[PET-OMat-S (machine-learned potential)] BaPt3Ge2 (P6/mmm) (remark: doubtful: it relaxed to a cell whose proportions differ from the given one's by over 8%; without LO-TO splitting): top optical phonon = 179 cm-1
[PET-OMAD-S (machine-learned potential)] Cd1 S2 Se3 Sn4 (R3m, No. 160) (remark: without LO-TO splitting): top optical phonon = 296 cm-1
[r²SCAN] ZnAl2SeTe3 (P1), -2.25% uniaxial strain along [001] (remark: without LO-TO splitting): top optical phonon = 351 cm-1
[GGA-PBEsol] B2 Mn2 Si1 (Cmmm, No. 65), -2.4% biaxial strain in the (001) plane, other dimensions held (remark: without LO-TO splitting): top optical phonon = 1033 cm-1
[r²SCAN] Rh-In compound RhIn2 (Fm-3m, No. 225) (remark: without LO-TO splitting): top optical phonon = 164 cm-1
[GGA-PBEsol] OsPdSb (F-43m) (remark: without LO-TO splitting): top optical phonon = 222 cm-1
[GGA-PBEsol] manganese gallium carbide Mn4GaC (I422, No. 97) (remark: not the ground state; doubtful; without LO-TO splitting): top optical phonon = 535 cm-1
[GGA-PBEsol] MnCoTe (F-43m), +3% uniaxial strain along [111], other dimensions held (remark: without LO-TO splitting): top optical phonon = 242 cm-1
[GGA-PBEsol] YRuO3 (Pnma), +1.6% biaxial strain in the (010) plane (remark: without LO-TO splitting): top optical phonon = 603 cm-1
[GGA-PBEsol] barium nickel zinc arsenide Ba2NiZnAs2 (P-6m2, No. 187) (remark: without LO-TO splitting): top optical phonon = 239 cm-1
[sX-LDA] hydrogen (H) (P63/mmc, No. 194), at 1 GPa (remark: without LO-TO splitting): top optical phonon = 4473 cm-1
[GGA-PBEsol] Ta-Cu-Al compound Ta2CuAl (I4/mmm, No. 139) (remark: without LO-TO splitting): top optical phonon = 364 cm-1